First-principles data

formula, symmetry, case, method, remark, result, observed
Fm-3m ZrO2(111) on P63/mmc MoS2(0001), -, -, r2SCAN+rVV10 with HSE06 band edges, -, VBO (film relative to the substrate) -2.04 eV; CBO (film relative to the substrate) 1.51 eV, -
NaCl-type NaI(100) with a cubic Sr3SnO(100) overlayer, -, -, r2SCAN+rVV10, -, shortest distance across the interface 3.22 Å; interface dipole potential step ΔV 0.14 eV, -
cubic YB6(110) with a monoclinic Ni3Sn4(001) overlayer, -, -, r2SCAN+rVV10, -, interface separation energy 2.36 J m⁻²; shortest distance across the interface 2.01 Å; Φ(film) − Φ(substrate) -1.10 eV, -
HfO2(010) [Pbca] with a body-centered cubic Ta(100) overlayer, -, -, r2SCAN+rVV10, this method failed a lab check: work of separation, interface separation energy 2.77 J m⁻², -
InAs/In0.625Ga0.375As0.625Sb0.375 on Al0.9375Ga0.0625Sb(001), -, -, HSE06 + SOC, -, CBO (second layer relative to the first layer) 0.223 eV; VBO (first layer relative to the second layer) -0.259 eV; theoretical energy gap of the first layer 0.182 eV; theoretical energy gap of the second layer 0.145 eV, -
hexagonal Nb4AlC3(0001)/tetragonal CuGaTe2(103) interface, -, -, r2SCAN+rVV10 with HSE06 band edges, this method failed a lab check: a barrier's change between two metals on one substrate, electron barrier height 0.87 eV; hole barrier height 0.33 eV, -
In in place of Si at the interface of NiSi2(001) on Si(001), -, 1.69×10¹⁴ per cm², HSE06 hybrid DFT, an idealized interface; the same calculation in r2SCAN failed its lab check, "energy of the substitutional solute deep inside the Si region, relative to the primary interface site 1.04 eV; energy at the substitutional site in the third Si atomic layer relative to the main interface site 0.56 eV; energy for Si-site substitution in the second NiSi2 atomic layer with respect to the main interfacial site 0.00 eV; ΔE (substituting for Si in bulk NiSi2, relative to the main interface site) 0.23 eV", -
Cu(111) on Ta-ended Ta2N(0001) (ε-Fe2N structure), -, -, r2SCAN+rVV10, -, work of interfacial separation per unit area 4.39 J m⁻²; interfacial work of adhesion (bounded above by 2γ of the metal) 3.71 J m⁻²; contact angle 0 °; metal–substrate distance 2.17 Å, -
face-centered cubic Pd(111) with a trigonal Mg(OH)2(0001) overlayer, -, -, r2SCAN+rVV10, an idealized interface; this method failed its lab check, clamped-ion inverse interface capacitance -0.4 m²/F; extra SiO₂-equivalent thickness with electronic screening only -0.1 Å, -
Pb0.5Ba0.5TiO3/PbSnO3 heterostructure (substrate: PbSnO3(001)), -, -, a dielectric-dependent hybrid + SOC, this method failed a lab check: barrier for electrons, CBO (second layer relative to the first layer) 0.309 eV, -
Cu3Au-type NbIr3(111)/tetragonal PtS(112) interface, -, -, r2SCAN+rVV10 with HSE06 band edges, this method failed a lab check: a barrier's change between two metals on one substrate, electron barrier height 0.67 eV; hole barrier height 0.89 eV, -
CuGaSe2, I-42d, -, HSE06 hybrid DFT, -, theoretical band gap with SOC 1.38 eV, "band gap 1.67 eV (chalcopyrite, direct)"
P31c Si3N4(10-10) on Im-3m Ta(110), -, -, r2SCAN+rVV10, an idealized interface; this method failed its lab check, inverse interfacial capacitance density including ionic relaxation -0.2 m²/F; relaxed-ion interfacial contribution to the equivalent oxide thickness -0.1 Å, -
Ni2Ga3/ZnO(0001) Schottky junction, -, -, r2SCAN meta-GGA, -, interface energy E_int 1.44 J m⁻², -
half-Heusler NbFeSb(100) with a tetragonal Mo2N(001) overlayer, -, -, r2SCAN+rVV10, this method failed a lab check: work of separation, interface separation energy 3.15 J m⁻², -
V2C/4H-SiC(0001) Schottky junction, -, -, r2SCAN meta-GGA, -, interface energy E_int 2.66 J m⁻², -
trigonal GeO2(10-10) covered by cubic ZrO2(110), -, -, r2SCAN+rVV10 with HSE06 band edges, -, VBO (film relative to the substrate) 1.09 eV; CBO (film relative to the substrate) 0.65 eV, -
AlP0.8125As0.1875/Ga0.8125Al0.1875P heterostructure (substrate: GaP(001)), -, -, HSE06 + SOC, -, CBO (second layer relative to the first layer) 0.516 eV; VBO (first layer relative to the second layer) -0.313 eV; theoretical energy gap of the first layer 2.029 eV; theoretical energy gap of the second layer 2.233 eV, -
"PtSi/Si(111) Schottky junction, with Se segregation", -, -, r2SCAN with HSE06 band edges, this method failed its lab check, electron barrier height 0.34 eV; hole barrier height 0.77 eV, -
hexagonal CdSe(11-20) with a hexagonal MoC(10-10) overlayer, -, -, r2SCAN+rVV10, -, shortest distance across the interface 1.96 Å; interface dipole potential step ΔV 0.70 eV, -
GaN–a-Dy0.7Hf0.3O1.2N0.3 interface, -, -, r2SCAN with hybrid band edges, a learned potential made the glass; 4f levels left out, hole barrier height -0.108 eV, -
La2Ni3 on AlN(10-10), -, -, r2SCAN with HSE06 band edges, this method failed its lab check, electron barrier height 2.75 eV; hole barrier height 2.85 eV, -
"a-Al2O3 with a crystalline WZrN2 metal gate, interfacial oxygen 2 nm⁻²", -, -, r2SCAN meta-GGA, a learned potential made the glass; this method failed its lab check, WF_eff 4.945 eV, -
Fdd2 PdF4(100) on P4/nmm AgLaOS(001), -, -, r2SCAN+rVV10, -, shortest distance across the interface 2.05 Å; interface dipole potential step ΔV 5.79 eV, -